Calculated properties

Crystal  Case  Functional  Angle C-Mo-N [deg]  EtCp-Mo-N angle [degrees]
gaseous Mo(EtCp)(CO)2(NO)  name: dicarbonyl(ethylcyclopentadienyl)(nitrosyl)molybdenum  ωB97X-D3(BJ)  92  131